First-principles data

We ran r2SCAN on oxygen interstitial defect in amorphous In-Ga-Zn oxide of metal composition In:Ga:Zn = 1:3:2 (charge 0, as a peroxide ion, with O bonded to Ga at 1.88 Å, Zn at 2.08 Å, and O bonded to Ga at 1.84 Å) (remark: a learned potential made the glass) and found that its bond distance R_O–O is 1.504 angstrom, its highest local vibrational mode frequency of the defect (harmonic, frozen host) is 879 cm⁻¹ and its mean QTAIM charge of those O atoms is -0.71 e. When the dipolar dissociation (DD) channel e⁻ + AlHCl2 → Cl⁻ + [AlHCl]⁺ + e⁻ (gas phase) is calculated with B2GP-PLYP-D3(BJ)//ωB97X-D3(BJ) (remark: not checked against measurements), the thermochemical threshold at 0 K is 8.89 eV. We ran r2SCAN on the Si self-interstitial in pentatitanium trisilicide (space group P63/mcm) (remark: this method missed its lab check on diffusion in compounds; a lower path may exist; uses lower magnetic states in which it wasn't relaxed) and found that its basal-plane migration energy is 4.59 eV and its Q⊥c (formation plus migration), stoichiometric crystal at 300 °C is 6.19 eV. When Li2AgIn (space group F-43m) ((001) top surface, current in that plane and perpendicular to [110], single crystal with fully diffuse surfaces) is calculated with r2SCAN + a Boltzmann size-effect model (remark: not checked against measurements; its bulk resistivity comes from a calculation that missed its lab check), the electrical resistivity at T = 295 K for a square cross-section interconnect line with 5 nm width is 27.9 μΩ·cm, the electrical resistivity at T = 295 K for a square cross-section interconnect line with 10 nm width is 17.6 μΩ·cm and the electrical resistivity at T = 295 K for a square cross-section interconnect line with 20 nm width is 12.5 μΩ·cm. We ran transition-state theory with Eckart tunneling on PW6B95-D3(BJ)//ωB97X-D3(BJ) (ωB97X-V for some structures) on the gas-phase reaction MoOCl4 + HOSiH2OSiH2OH → Mo(OSiH2OSiH2OH)(OH)Cl4 (second reactant: a molecular model of a pair of neighbouring silanols; surface modeled: silica) (remark: not checked against measurements; a proton relay through the neighboring OH wasn't searched, and can be far lower) and found that its log₁₀ of the second-order rate constant (cm³ molecule⁻¹ s⁻¹) in the infinite-pressure limit at 100 °C is -27.5, its log₁₀ of the second-order rate constant (cm³ molecule⁻¹ s⁻¹) in the infinite-pressure limit at 200 °C is -25.1, its log₁₀ of the second-order rate constant (cm³ molecule⁻¹ s⁻¹) in the infinite-pressure limit at 300 °C is -23.5 and its log₁₀ of the second-order rate constant (cm³ molecule⁻¹ s⁻¹) in the infinite-pressure limit at 400 °C is -22.4. When the reaction H2* + I* → HI* + H* on Mo(321) is calculated with optB88-vdW//rev-vdW-DF2 (remark: not checked against measurements), the reaction energy for separately adsorbed reactants and products is 1.37 eV. When the loss of one H atom from adsorbed NH2 to the Al/Ir-terminated IrAl(110) surface, leaving NH* and H* is calculated with optB88-vdW//rev-vdW-DF2 (remark: the same calculation in rev-vdW-DF2 missed its lab check), the transition-state energy relative to the adsorbed reactant is 1.05 eV. When the clean ZrN(100) surface with an adsorbed Cu_5 cluster (lowest flat-lying form) is calculated with r2SCAN+rVV10 (remark: the flat form isn't level), the d_min(Cu-Cu) in the cluster is 2.33 angstrom, the shortest bond length to surface N is 1.93 angstrom, the net Bader charge of the cluster is -1.08 e, the total Hirshfeld spin moment of the cluster is 0.0 Bohr magnetons and the energy to detach the cluster from the support with its shape held frozen (positive if bound) is 7.14 eV. When the reactant-side complex (gas-phase ligand exchange, GaF3 + SiH3N(CH3)2 → Ga(N(CH3)2)F2 + SiH3F) (singlet) is calculated with ωB97X-D3(BJ), the entropy difference ΔS vs. free reactants (298 K, 1 bar) is -168.9 J/(mol K) and the Hirshfeld charge of the first reactant fragment is -0.36 e. When P substituting for Co at the coincidence interface of Si-terminated CoSi2(111) with N-terminated WC-type TaN(0001) (substituting for Co 1.1 Å from the interface plane, one solute atom per 0.86 nm², matched at 7:12 surface cells, rotated by 10.9°, TaN strained by -2.2% and -2.2%) is calculated with r2SCAN (remark: not checked against measurements; an idealized interface, with no sites tried inside the TaN; a lower structure may exist; the clean interface may be only metastable), the solute binding energy relative to a substitutional site in bulk CoSi2, negative if bound is -0.42 eV. When a surface Ti atom (bonded to 5 O, and to Cl of the adsorbate; 0.5 Å below the adsorbate-free surface's top heavy atom; one of 3 alike) beside the adsorbed product of the step HfCl3* → HfCl2* + Cl* (earlier: HfCl4 dissociates at its bond to Cl) on bare anatase TiO2(101) (coverage 0.86 per nm²) is calculated with HSE06 ΔSCF on r2SCAN+rVV10 geometries (remark: its lab check passed, but had no case like this; the product may have lower forms; less sure for a transition metal in a compound), the Ti 2p3/2 relative binding energy (substrate line set to zero) is -0.36 eV. When polar orthorhombic (Pca21) ZrO2 with Er on 18.8% of the cation sites and compensating vacancies on 4.69% of the O sites (stress-free, one quasi-random Zr26Er6O61 cell, single domain, axis 1 the long one and 3 along the polarization as counted from fluorite) is calculated with r2SCAN (remark: not checked against measurements; the polar phase is strongly distorted; a more distorted form of the stress-free polar phase is lower), the elastic tensor component C11 is 299 GPa, the elastic tensor component C22 is 374 GPa, the elastic tensor component C33 is 379 GPa, the elastic tensor component C23 is 127 GPa, the elastic tensor component C13 is 96 GPa and the elastic tensor component C12 is 119 GPa. We ran r2SCAN on HSE06 geometries on the Al vacancy in θ-alumina (charge +2, spin 3/2, on the Al site with 4 O at a mean 1.77 Å, about C1 symmetry, nucleus: O with 2 Al at 1.90 Å, with the most spin) (remark: a lower, rearranged state exists; the state is in doubt; the ground state is unsure; in a test radical the isotropic part was over 25% off the all-electron value) and found that its ¹⁷O isotropic hyperfine coupling constant is -33.6 MHz and its b(¹⁷O) in A∥ = a + 2b is -43.2 MHz. We ran r2SCAN on non-crystalline Al-Sn-Zn oxide with Al, Sn and Zn in a 1:2:4 molar ratio (remark: a learned potential made the glass; not checked against measurements) and found that its average coordination number of O is 3.49. We ran RPA+rSE@PBEsol//r2SCAN+rVV10 on SiH4/monolayer WS2, freestanding (coverage 0.72 per nm², intact) (remark: not checked against measurements) and found that its ΔE_ads (negative means binding) is -0.18 eV. We ran r2SCAN+rVV10 on one Ti atom on free-standing monolayer GaSe with one Se vacancy in the upper face (at the transition state for passing through) and found that its signed height from the midplane of the layer, positive above is -3.31 angstrom, its Bader partial charge of titanium is 1.34 e, its Ti magnetic moment (Hirshfeld) is 1.20 Bohr magnetons, its total magnetic moment is 2 Bohr magnetons, its nearest-neighbor Ti–Se distance is 2.48 angstrom and its nearest-neighbor Ti–Ga distance is 2.48 angstrom. When the gas-phase reaction [Au(iPr-fmd)]2 → 2 Au(iPr-fmd) (iPr-fmd: N,N'-diisopropylformamidinato) is calculated with ωB97M-V//PBE0-D3(BJ) (remark: not checked against measurements), the dissociation enthalpy (T = 298 K) is 512.8 kJ mol⁻¹, the Gibbs free energy change of the reaction at 298 K and 1 bar is 437 kJ mol⁻¹, the Gibbs free energy change of the reaction at 500 K and 1 bar is 384 kJ mol⁻¹ and the Gibbs free energy change of the reaction at 700 K and 1 bar is 333 kJ mol⁻¹. When an O atom (bonded to 2 In and 1 Ga at 1.82 to 2.18 Å) (the lower in coupling of 2 such) in a-InGaZnO4 (cooling rate 270 K/ps) (defect-free, quenched sample 3) is calculated with HSE06 on r2SCAN geometries (remark: such values missed their lab check; a learned potential made the glass), the ¹⁷O quadrupolar coupling constant C_Q is 4.80 MHz. When the reaction HfCp2Cl2 → C10H9Cl2Hf* + H* (by C-H scission; HfCp2Cl2 = dichlorobis(cyclopentadienyl)hafnium) at a full inhibitor layer of acetylacetone (enol) (bound by Hacac → C5H7O2* + ½ H2; 2.5 per nm²), less one molecule per cell, on clean Ru(0001) surface (1.57 nm² cell, gas at 10 Pa) is calculated with transition-state theory on r2SCAN+rVV10 (remark: not checked against measurements; assumes that the H is carried off; with estimated vibrations), the lg(r_net / s⁻¹) per site, competing pathways excluded, T = 150 °C is 2.8, the lg(r_net / s⁻¹) per site, competing pathways excluded, T = 250 °C is 2.5 and the lg(r_net / s⁻¹) per site, competing pathways excluded, T = 350 °C is 1.8. When an O atom (neighbours Ga at 1.82 Å (which has 4 O), Ga at 1.90 Å (4 O), In at 2.25 Å (5 O), In at 2.56 Å (7 O); 2.57 Å from the defect) at an O vacancy (charge +2; the missing O was bonded to 2 In and 1 Ga; nearest metals Ga at 2.5 Å, In at 2.5 Å, In at 2.6 Å, Ga at 2.7 Å and In at 3.4 Å) in amorphous In-Ga mixed oxide with a molar In-to-Ga ratio of 1:1 (1 eV broadening, energy scale calibrated to ZnO's measured peak) is calculated with r2SCAN with a full core hole (remark: not checked against measurements; a learned potential made the glass), the O K-edge absorption cross section at the 1st of 4 peaks is 1.13 Mb, the O K-edge absorption cross section at the 2nd of 4 peaks is 0.88 Mb, the O K-edge XAS peak height (absolute cross section, 3rd of 4 peaks) is 0.57 Mb and the σ_abs at the 4th of 4 O K-edge maxima is 0.35 Mb. We ran PBEsol on HSE06 geometries on an O vacancy with added 2 H (charge +2; 1.2 Å into the amorphous Al2O3 from the interface; nearest its centre are H at 1.5 Å, Al at 1.9 Å and O at 2.0 Å) in a stack of amorphous Al2O3 on amorphous InGaZn4O7 (remark: atoms' shifts narrowly missed their lab check; one small model of the interface; includes a wider rearrangement of the stack) and found that its initial-state contribution to the defect-induced Al 2p binding-energy shift of an atom 1.9 Å from the defect's center is 0.83 eV, its defect-induced O 1s core-level binding energy shift (initial-state approximation, single atom at 2.0 Å from the defect centre, lower-valued of 2 groups there) is 0.28 eV, its defect-induced initial-state O 1s binding-energy shift for one atom 2.0 Å from the defect center (higher-valued of 2 site types at that distance) is 1.67 eV, its initial-state contribution to the defect-induced Al 2p binding-energy shift of an atom 2.0 Å from the defect's center is 0.24 eV, its defect-induced O 1s core-level binding energy shift (initial-state approximation, single atom at 2.1 Å from the defect centre, lower-valued of 2 groups there) is 0.96 eV and its defect-induced initial-state O 1s binding-energy shift for one atom 2.1 Å from the defect center (higher-valued of 2 site types at that distance) is 1.40 eV. When a Si atom (bonded to 2 H and 2 Cl, and to N of the surface) of intact adsorbed SiH2Cl2 on NH2- and H-passivated Si(100)-2×1 (one of each per dimer, NH2 lining one side of the row and H the other) (coverage 0.85 per nm²) is calculated with PBEsol ΔSCF on r2SCAN+rVV10 geometries (remark: not checked against measurements; at best metastable, as a reacted form is lower), the binding-energy shift ΔEB of the Si 2p3/2 level from that of Si bound to 2 H and 2 Cl in gaseous SiH2Cl2 is -2.91 eV. We ran ωB97M-V//ωB97X-D3(BJ) on gaseous Si(NMe2)2(NEtMe)⁺ (cation of: bis(dimethylamido)(ethylmethylamido)silicon) and found that its multiplicity of the most stable spin state is 1. We ran optB88-vdW//rev-vdW-DF2 on CH3NH(a) → CH2NH(a) + H(a) on the Al-terminated (100) face of RuAl (remark: not checked against measurements) and found that its reaction energy for separately adsorbed reactants and products is 0.53 eV.